First-principles data

Within LDA, In6GeS in P-6m2 (at p = 2 GPa) is found to have a volume of 27.4 Å³/atom. HfV3N4 in Cmmm was studied in SevenNet-0 (machine-learned potential), where its volume equals 9.5 Å³/atom. Ga2InN2As in I-4m2 was studied in MACE-MPA-0 (machine-learned potential), where its volume equals 16.6 Å³/atom. Within PET-OMAD-S+D3(BJ) (machine-learned potential), Hf3GeO8 in Pmm2 (at 3 GPa) is found to have a volume of 10.4 Å³/atom.